Simulation summary

crystal	method	remark	Ea from the adsorbed reactant [eV]
the reaction SiI* → I* + Si* on Si-terminated CoSi2(111)	rev-vdW-DF2	this method missed its lab check	0.43